DFT results

Task: estimate the vdW-DF2 result for a neutral vacancy on the selenium sublattice (site 2 of 2) in In$_{4}$SSe$_{2}$Te (#156) (32-atom cell, from the pure elements) (remark: doubtful: it includes the strain energy of another functional's geometry).
Answer: E$_{f}$ 1.5 eV